First-principles data

r²SCAN on HSE06 geometries predicts that the Mo_In defect in bixbyite In2O3 (charge +1, spin 1, on the In site with 6 O at a mean 2.19 Å, about C2 symmetry, nucleus: In with 6 O at 2.12 to 2.30 Å, 3.39 Å from the atom with the most spin, mean of 2 alike) (remark: the isotropic part lacks core polarization) has an isotropic hyperfine coupling constant a_iso for ¹¹⁵In of 95.6 MHz and an anisotropic ¹¹⁵In hyperfine interaction constant b (A∥ = a + 2b) of 1.23 MHz.